Simulation summary

According to r2SCAN+rVV10, an NbOI2-type monolayer of TaOFCl (Cl and F on alternate bridges, with the metals paired across Cl) (relaxed from a polar start) (remark: not checked against measurements; it has no polar well) has a lattice parameter along the metal-oxygen chain axis of 3.826 angstrom, a lattice parameter along the halogen-bridged axis of 6.184 angstrom, a vertical centre-to-centre distance between the highest and lowest atoms of 3.91 angstrom and a metal dimerization, long minus short metal-metal distance across the halogen bridges of 0.442 angstrom.

According to r2SCAN+rVV10, a monolayer of TiOF₂ isostructural with NbOI₂ (relaxed from a polar start) (remark: the polar form is unstable; another form is lower than the polar one) has a lattice parameter along the metal-oxygen chain axis of 3.734 angstrom, a lattice parameter along the halogen-bridged axis of 6.092 angstrom and a metal dimerization, long minus short metal-metal distance across the halogen bridges of 0.000 angstrom.